Computed values

According to ωB97M-V//ωB97X-D3(BJ), the reactant complex of the gas-phase protolysis Ti(OH)2Cl2 + H2O → Ti(OH)3Cl + HCl (singlet) (remark: not checked against measurements) has a relative enthalpy at 298 K (vs. separated reactants) of -39.6 kJ/mol. At the PW6B95-D3(BJ)//ωB97X-D3(BJ) level, the pre-reactive complex for the protonolysis reaction RuCl4 + N2H4 → Ru(NH2NH)Cl3 + HCl in the gas phase (multiplicity = 1) (remark: not checked against measurements; a ground state's spin is unsure) shows a relative enthalpy at 298 K (vs. separated reactants) of -120.2 kJ/mol. According to r2SCAN-D4//ωB97X-D3(BJ), the reactant complex of the gas-phase ligand exchange Cu(P(CH3)3)(acac) + SiH2Cl2 → Cu(P(CH3)3)Cl + SiH2ClOC(CH3)(CHC(CH3)(O)) (singlet; acac: acetylacetonate) (remark: not checked against measurements) has a relative enthalpy at 298 K (vs. separated reactants) of -25.4 kJ/mol. According to ωB97M-V//ωB97X-D3(BJ), an intermediate of the gas-phase protolysis ScCp3 + N2H4 → Sc(NH2NH)Cp2 + CpH (S = 0, reacting bonds present: only the original H-N and the newly formed Sc-N) (remark: not checked against measurements) has a relative enthalpy at 298 K (vs. separated reactants) of -23.0 kJ/mol. At the ωB97M-V//ωB97X-D3(BJ) (ωB97X-V for some structures) level, the product complex of the gas-phase ligand exchange Mo(N(CH3)2)4 + Al(CH3)3 → Mo(N(CH3)2)3(CH3) + Al(N(CH3)2)(CH3)2 (multiplicity = 1) (remark: not checked against measurements; spin-contaminated) shows a relative enthalpy at 298 K (vs. separated reactants) of -108.5 kJ/mol. According to PW6B95-D3(BJ)//ωB97X-D3(BJ) (ωB97X-V for some structures), an intermediate of the gas-phase ligand exchange Mo(N(CH3)2)4 + AlH3 → MoH(N(CH3)2)3 + AlH2(N(CH3)2) (in the singlet state, with the new bonds and those yet to be cleaved) (remark: not checked against measurements) has a relative enthalpy at 298 K (vs. separated reactants) of -172.3 kJ/mol. At the ωB97M-V//ωB97X-D3(BJ) level, the pre-reactive complex for the protonolysis reaction SnCl2 + CH3CH2OH → Sn(CH3CH2O)Cl + HCl in the gas phase (multiplicity = 1) (remark: not checked against measurements) shows a relative enthalpy at 298 K (vs. separated reactants) of -78.3 kJ/mol. At the ωB97M-V//ωB97X-D3(BJ) level, the reactant complex of the gas-phase abstraction Ir(MeCp)(chd) + Cl → Ir(cyclo[CH2CHCHCHCHCH])(MeCp) + HCl (doublet; chd: 1,3-cyclohexadiene) (remark: not checked against measurements) shows a relative enthalpy at 298 K (vs. separated reactants) of -156.8 kJ/mol.